Simulation summary

gaseous CF2=CH, name: 2,2-difluorovinyl radical
functional: binary-encounter-Bethe (BEB) theory on Hartree-Fock orbitals with an ωB97M-V threshold
remark: not checked against measurements
electron-impact ionization rate coefficient (Maxwellian electrons, kT = 2 eV): 5.7e-17 m³/s
electron-impact ionization rate coefficient (Maxwellian electrons, kT = 3 eV): 5.3e-16 m³/s
electron-impact ionization rate coefficient (Maxwellian electrons, kT = 5 eV): 4e-15 m³/s
electron-impact ionization rate coefficient (Maxwellian electrons, kT = 10 eV): 2.6e-14 m³/s

gaseous InF(NH2)2, name: diamidofluoroindium
functional: binary-encounter-Bethe (BEB) theory on Hartree-Fock orbitals with an ωB97M-V threshold
remark: not checked against measurements
electron-impact ionization rate coefficient (Maxwellian electrons, kT = 2 eV): 1.7e-16 m³/s
electron-impact ionization rate coefficient (Maxwellian electrons, kT = 3 eV): 1.4e-15 m³/s
electron-impact ionization rate coefficient (Maxwellian electrons, kT = 5 eV): 9.8e-15 m³/s
electron-impact ionization rate coefficient (Maxwellian electrons, kT = 10 eV): 5.5e-14 m³/s

gaseous AsHEt, name: ethylhydridoarsenic
functional: binary-encounter-Bethe (BEB) theory on Hartree-Fock orbitals with an ωB97M-V threshold
remark: not checked against measurements
electron-impact ionization rate coefficient (Maxwellian electrons, kT = 2 eV): 4.5e-16 m³/s
electron-impact ionization rate coefficient (Maxwellian electrons, kT = 3 eV): 3e-15 m³/s
electron-impact ionization rate coefficient (Maxwellian electrons, kT = 5 eV): 1.7e-14 m³/s
electron-impact ionization rate coefficient (Maxwellian electrons, kT = 10 eV): 7.9e-14 m³/s

gaseous Pd(acac), name: (acetylacetonato)palladium
functional: binary-encounter-Bethe (BEB) theory on Hartree-Fock orbitals with an ωB97M-V threshold
remark: not checked against measurements; its ionization threshold is unsure; Hartree-Fock's electronic state may differ from DFT's
electron-impact ionization rate coefficient (Maxwellian electrons, kT = 2 eV): 5.9e-16 m³/s
electron-impact ionization rate coefficient (Maxwellian electrons, kT = 3 eV): 4.1e-15 m³/s
electron-impact ionization rate coefficient (Maxwellian electrons, kT = 5 eV): 2.5e-14 m³/s
electron-impact ionization rate coefficient (Maxwellian electrons, kT = 10 eV): 1.3e-13 m³/s

gaseous W(CO)5(PH3), name: pentacarbonyl(phosphine)tungsten
functional: binary-encounter-Bethe (BEB) theory on Hartree-Fock orbitals with an ωB97M-V threshold
remark: not checked against measurements; its ionization threshold is unsure; Hartree-Fock's electronic state may differ from DFT's
electron-impact ionization rate coefficient (Maxwellian electrons, kT = 2 eV): 1.3e-15 m³/s
electron-impact ionization rate coefficient (Maxwellian electrons, kT = 3 eV): 6.9e-15 m³/s
electron-impact ionization rate coefficient (Maxwellian electrons, kT = 5 eV): 3.4e-14 m³/s
electron-impact ionization rate coefficient (Maxwellian electrons, kT = 10 eV): 1.5e-13 m³/s

gaseous WOBr4, name: tetrabromooxotungsten
functional: binary-encounter-Bethe (BEB) theory on Hartree-Fock orbitals with an ωB97M-V threshold
remark: not checked against measurements; Hartree-Fock's electronic state may differ from DFT's
electron-impact ionization rate coefficient (Maxwellian electrons, kT = 2 eV): 4.2e-16 m³/s
electron-impact ionization rate coefficient (Maxwellian electrons, kT = 3 eV): 3.9e-15 m³/s
electron-impact ionization rate coefficient (Maxwellian electrons, kT = 5 eV): 2.7e-14 m³/s
electron-impact ionization rate coefficient (Maxwellian electrons, kT = 10 eV): 1.4e-13 m³/s

gaseous NbBr2, name: niobium dibromide
functional: binary-encounter-Bethe (BEB) theory on Hartree-Fock orbitals with an ωB97M-V threshold
remark: not checked against measurements; Hartree-Fock's electronic state may differ from DFT's
electron-impact ionization rate coefficient (Maxwellian electrons, kT = 2 eV): 5.2e-16 m³/s
electron-impact ionization rate coefficient (Maxwellian electrons, kT = 3 eV): 3.9e-15 m³/s
electron-impact ionization rate coefficient (Maxwellian electrons, kT = 5 eV): 2.3e-14 m³/s
electron-impact ionization rate coefficient (Maxwellian electrons, kT = 10 eV): 1.1e-13 m³/s

gaseous SbClBr2, name: dibromochloroantimony
functional: binary-encounter-Bethe (BEB) theory on Hartree-Fock orbitals with an ωB97M-V threshold
remark: not checked against measurements
electron-impact ionization rate coefficient (Maxwellian electrons, kT = 2 eV): 3.8e-16 m³/s
electron-impact ionization rate coefficient (Maxwellian electrons, kT = 3 eV): 3.4e-15 m³/s
electron-impact ionization rate coefficient (Maxwellian electrons, kT = 5 eV): 2.3e-14 m³/s
electron-impact ionization rate coefficient (Maxwellian electrons, kT = 10 eV): 1.1e-13 m³/s

gaseous Ir(O)H, name: hydridooxoiridium
functional: binary-encounter-Bethe (BEB) theory on Hartree-Fock orbitals with an ωB97M-V threshold
remark: not checked against measurements; Hartree-Fock's electronic state may differ from DFT's
electron-impact ionization rate coefficient (Maxwellian electrons, kT = 2 eV): 2e-16 m³/s
electron-impact ionization rate coefficient (Maxwellian electrons, kT = 3 eV): 1.6e-15 m³/s
electron-impact ionization rate coefficient (Maxwellian electrons, kT = 5 eV): 1e-14 m³/s
electron-impact ionization rate coefficient (Maxwellian electrons, kT = 10 eV): 5.2e-14 m³/s

gaseous MoEtCl, name: chloro(ethyl)molybdenum
functional: binary-encounter-Bethe (BEB) theory on Hartree-Fock orbitals with an ωB97M-V threshold
remark: not checked against measurements; Hartree-Fock's electronic state may differ from DFT's
electron-impact ionization rate coefficient (Maxwellian electrons, kT = 2 eV): 5.8e-16 m³/s
electron-impact ionization rate coefficient (Maxwellian electrons, kT = 3 eV): 3.9e-15 m³/s
electron-impact ionization rate coefficient (Maxwellian electrons, kT = 5 eV): 2.3e-14 m³/s
electron-impact ionization rate coefficient (Maxwellian electrons, kT = 10 eV): 1.1e-13 m³/s

gaseous TiMeCl2, name: dichloro(methyl)titanium
functional: binary-encounter-Bethe (BEB) theory on Hartree-Fock orbitals with an ωB97M-V threshold
remark: not checked against measurements; Hartree-Fock's electronic state may differ from DFT's
electron-impact ionization rate coefficient (Maxwellian electrons, kT = 2 eV): 2.5e-16 m³/s
electron-impact ionization rate coefficient (Maxwellian electrons, kT = 3 eV): 2.2e-15 m³/s
electron-impact ionization rate coefficient (Maxwellian electrons, kT = 5 eV): 1.6e-14 m³/s
electron-impact ionization rate coefficient (Maxwellian electrons, kT = 10 eV): 8.5e-14 m³/s

gaseous WF5(NHtBu), name: (tert-butylamido)pentafluorotungsten
functional: binary-encounter-Bethe (BEB) theory on Hartree-Fock orbitals with an ωB97M-V threshold
remark: not checked against measurements; Hartree-Fock's electronic state may differ from DFT's
electron-impact ionization rate coefficient (Maxwellian electrons, kT = 2 eV): 1.2e-16 m³/s
electron-impact ionization rate coefficient (Maxwellian electrons, kT = 3 eV): 1.4e-15 m³/s
electron-impact ionization rate coefficient (Maxwellian electrons, kT = 5 eV): 1.2e-14 m³/s
electron-impact ionization rate coefficient (Maxwellian electrons, kT = 10 eV): 8.9e-14 m³/s